Calculated properties

Formula, Symmetry, Functional, Result
CrTe5, Cmcm, rev-vdW-DF2, calculated band gap 0.00 eV
orthorhombic NbRe, Cmmm, mBEEF, D(E) averaged from about 0.2 eV below to about 0.2 eV above E_F 0.549 states/eV per atom; average Fermi velocity 7.562 10⁵ m/s
hexagonal Ti3GeN2, P6_3/mmc, WC, D(E) averaged from about 0.4 eV below to about 0.4 eV above E_F 0.458 states/eV per atom
orthorhombic ZrTi5AlP2, Amm2, PET-OMAD-S (machine-learned potential), lowest optical-branch frequency at the BZ center (negative for an imaginary mode) 64.03 cm⁻¹